Formula  Symmetry  System  Method  Remark  Result
Cu2ZnZrS4  I-42m  -  DFT-PBE  doubtful  hole effective mass mh* harmonically averaged over directions 2.355 m_e
(0 0 1) NaCl-type silver chloride surface  -  21.8 Å slab  PW91  -  surface energy γ 0.19 J m⁻²